Computed values

rev-vdW-DF2 run on atomic N adsorbate on the TiSi (210) facet terminated by both Si and Ti, axes b < c < a, the most weakly bound atom of an adsorbed layer of 5.1 N atoms/nm² (5 per cell), with the others left on the surface, most stable site finished: N vib. freq. (fixed host, min. of 3 modes) = 302 cm^-1, middle of the three vibrational frequencies of N (host atoms fixed) = 368 cm^-1, highest of the three vibrational frequencies of N (host atoms fixed) = 758 cm^-1
rev-vdW-DF2 run on interstitial N in the subsurface of ferromagnetic Ni(111), most stable subsurface site at depths of 2.15 to 4.3 Å, 2.1 N per nm² finished: N vib. freq. (fixed host, min. of 3 modes) = 558 cm^-1, middle of the three vibrational frequencies of N (host atoms fixed) = 564 cm^-1, highest of the three vibrational frequencies of N (host atoms fixed) = 573 cm^-1